formula; case; method; remark; out-of-plane IR intensity per cell [km/mol]
otherwise H-terminated Si(001)-2×1; band of the antisymmetric Ge-H stretch of GeH3 bonded to Ge (4 modes per cell) at the reacting site after the step Ge2H6(g) → GeH3* + GeH3* (at neighbouring atoms of two dimers in one row (bare Ge and bare Ge)), cell area 2.4 nm²; rev-vdW-DF2; "not checked against measurements; the product may have lower forms"; 25